Simulation summary

CsLuTe2 (P63/mmc, no. 194), (11-20) facet, film 8.8 angstroms in thickness | r2SCAN | E_vac − E_VBM 4.40 eV
ordered In0.25Ga0.75N (Pmm2, no. 25), oxygen-for-nitrogen substitution (next to 2 Ga and 2 In), substituted fraction x = 1/16 | MACE-MPA-0 (machine-learned potential) | energy of substitution -2.56 eV
ScSbO4 (P21/c, no. 14), (001) facet, film 13.2 angstroms in thickness | HSE06 | theoretical bandgap 3.87 eV
LaCuIn3 (I4mm, no. 107), (100) facet, film 9.0 angstroms in thickness | r2SCAN (remark: doubtful) | density of states within about 0.2 eV of the Fermi energy 0.551 states/eV per atom
Nb12SeS3 (Fm-3) | HSE06 | density of states within about 0.4 eV of the Fermi energy 0.447 states/eV per atom
Cr2Ti3CN4 (R3m, no. 160), tin-for-titanium substitution (site 3 of 3), substituted fraction x = 1/12 | PBEsol | energy of substitution 6.47 eV
ZrPtIn (F-43m, no. 216), neutral indium-site vacancy, 24-atom cell, μ_i = μ_i(pure element) | PET-MAD-S 1.6 (machine-learned potential) | formation energy 2.79 eV
ordered AlP0.4As0.6 (C2, no. 5), (100) facet, film 17.7 angstroms in thickness | HISS+SOC | theoretical bandgap 1.07 eV